{"formula": "V-W-Mo compound V6W5Mo", "sg": "Immm, no. 71", "xc": "DFT-PBEsol", "bulk modulus [GPa]": 260}
{"formula": "Sn2Si5Ge7", "sg": "I-4m2, no. 119", "case": "antimony substituting for tin, 1/4 substitution", "xc": "DFT (LDA)", "calculated gap between filled and empty levels [eV]": 0.000}
{"formula": "Sc3PtZn3Si2 (scandium platinum zinc silicide)", "sg": "P-62m, no. 189", "case": "(10-10) slab, 22.5 Å thick film", "xc": "HSE12s", "remark": "doubtful: it includes the strain energy of another functional's geometry", "surface energy [J/m2]": 1.65}
{"formula": "Cd2HgSeTe2", "sg": "Cm", "case": "(010) surface, 9.0 Å film", "xc": "N12-SX", "calculated smallest direct gap [eV]": 1.798}
{"formula": "In2Al3Sb5", "sg": "I-4m2", "case": "(100) surface, 6.7 Å film", "xc": "DFT-r2SCAN", "electron affinity [eV]": 4.70}
{"formula": "Fe-Co-Pt-Ni compound Fe3CoPt2Ni2", "sg": "Pmmm, no. 47", "case": "copper substituting for iron (next to 4 Fe, 4 Ni and 4 Pt), 1/12 substitution", "xc": "DFT-PBEsol", "lattice constant a [Å]": 3.639, "lattice constant b [Å]": 3.682, "lattice constant c [Å]": 7.204, "mean distance from the doped site to its 12 nearest neighbours [Å]": 2.594, "change in volume per atom [%]": 0.112}
{"formula": "Hf-Zr-Tl-Ga compound HfZr2Tl6Ga3", "sg": "Fmmm, no. 69", "xc": "DFT-PBEsol", "longitudinal speed of sound in a polycrystal [km/s]": 3.481, "transverse speed of sound in a polycrystal [km/s]": 1.912, "elastic Debye temperature [K]": 229.2}
{"formula": "Mg-Y-Cu compound Mg3Y2Cu2", "sg": "Cmmm, no. 65", "xc": "rev-vdW-DF2", "volume [Å³/atom]": 22.3}
{"formula": "WB2 (tungsten boride)", "sg": "R-3m, no. 166", "case": "titanium substituting for tungsten, doped with 12.5% titanium", "xc": "DFT-PBEsol", "density of states within about 0.4 eV of the Fermi level [states/eV per atom]": 0.265}
{"formula": "NbWB (niobium tungsten boride)", "sg": "Cmcm, no. 63", "xc": "PET-OMAD-S (machine-learned potential)", "formation energy [eV/atom]": -0.54}
{"formula": "CrSeI", "sg": "Pmmn, no. 59", "case": "two-dimensional crystal, N = 2 layers", "xc": "DFT-r2SCAN", "magnetic moment [μB/atom]": 1.00}
{"formula": "Mg-Mn-Pd compound Mg4MnPd5", "sg": "P4/mmm, no. 123", "case": "(110) slab, 4.3 Å thick film", "xc": "DFT-r2SCAN", "remark": "not the ground state", "mean distance to the nearest neighbour [Å]": 2.678, "distance between the film's outermost nuclei [Å]": 2.450, "shortest distance between two atoms [Å]": 2.630}
{"formula": "HgI2", "sg": "I41/amd", "xc": "rVV10", "electron effective mass [m_e]": 0.15, "experiment": "HgI2 (phase not stated): electron mass = 0.37 m_e (single crystal, in the basal plane, 1.2 K, cyclotron resonance)"}
{"formula": "Sc4CoSb (scandium cobalt antimonide)", "sg": "C2/c, no. 15", "case": "(110) slab, 12.8 Å thick film", "xc": "SCAN+rVV10", "work function [eV]": 3.68}
{"formula": "Hf-Zr compound HfZr2", "sg": "P6/mmm, no. 191", "case": "(10-10) slab, 4.3 Å thick film", "xc": "DFT-PBEsol", "density of states within about 0.2 eV of the Fermi level [states/eV per atom]": 1.795}
{"formula": "La3Pt2CuIn3", "sg": "P31m", "case": "Sr substituting for La, 1 in 9", "xc": "DFT-r2SCAN", "density of states within about 0.4 eV of the Fermi level [states/eV per atom]": 0.543}